Simulation summary

Li2Cu2NCl in Immm (+1.5% biaxial strain in the (010) plane, other dimensions held) was studied in DFT-PBEsol (remark: doubtful), where its effective mass of electrons equals 0.66 m₀. CaHfAs2 in R-3m was studied in RPBE, where its D(E) averaged from about 0.2 eV below to about 0.2 eV above EF equals 0.151 states/eV per atom and its average vF equals 6.243 10⁵ m/s. Within PW91, Ni2RuCuAl2 in P-4m2 (at 20 GPa) is found to have a calculated E_gap of 0.00 eV. Within DFT-PBE, Zn3HgSSe2Te in Pm is found to have a mean Hg-site bond distance (CN = 4) of 2.686 Å.